{"compound": "ZnBaOTe", "space_group": "P6₃mc, No. 186", "method": "DD-r2SCANH with spin-orbit coupling", "DD-r2SCANH minimum direct gap minus fundamental gap [eV]": 0.00}
{"compound": "Sr2CaF6", "space_group": "Immm", "method": "DD-r2SCANH with spin-orbit coupling", "DD-r2SCANH minimum direct gap minus fundamental gap [eV]": 0.08}
{"compound": "SnCs₂I₂Br₄", "space_group": "I4/mmm, No. 139", "method": "DD-r2SCANH with spin-orbit coupling", "DD-r2SCANH minimum direct gap minus fundamental gap [eV]": 0.00}
{"compound": "otavite (CdCO₃)", "space_group": "R3̄c, No. 167", "method": "DD-r2SCANH with spin-orbit coupling", "DD-r2SCANH minimum direct gap minus fundamental gap [eV]": 0.84}
{"compound": "ScLi₄SbO₆", "space_group": "C2, No. 5", "method": "DD-r2SCANH with spin-orbit coupling", "DD-r2SCANH minimum direct gap minus fundamental gap [eV]": 0.16}
{"compound": "Ba₃Si₂B₆O₁₆", "space_group": "P1̄, No. 2", "method": "DD-r2SCANH with spin-orbit coupling", "DD-r2SCANH minimum direct gap minus fundamental gap [eV]": 0.10}
{"compound": "NaNO₃", "space_group": "C2/c, No. 15", "method": "DD-r2SCANH", "DD-r2SCANH minimum direct gap minus fundamental gap [eV]": 0.15}
{"compound": "Hf₂TiO₆ (hafnium titanium oxide)", "space_group": "P2₁/c, No. 14", "method": "DD-r2SCANH with spin-orbit coupling", "DD-r2SCANH minimum direct gap minus fundamental gap [eV]": 0.08}